Computed values

## low-density a-InGaZnO4 (ρ = 5.24 g/cm³), Ga atom (bonded to 4 O; 2.49 Å from the defect) at interstitial H (charge -1; as H on metal; nearest metals Ga at 1.6 Å, Ga at 2.5 Å, In at 2.7 Å, Ga at 3.2 Å and Ga at 3.8 Å)
r²SCAN results
remark: such values missed their lab check; a learned potential made the glass; usually not the lowest form at this charge
quadrupole coupling C_Q of ⁷¹Ga: 13.8 MHz
field-gradient asymmetry η: 0.32